DFT results

formula & symmetry & functional & arithmetic mean of the Voigt and Reuss shear moduli [GPa] & Hill Young's modulus E_H [GPa] & c11 [GPa] & c12 [GPa] & c13 [GPa] \\
\hline
Cu2InGaO4 & P-3m1 & PBE+U+D3(BJ) & 37.43 & 102.6 & 180.8 & 80.01 & 87.16 \\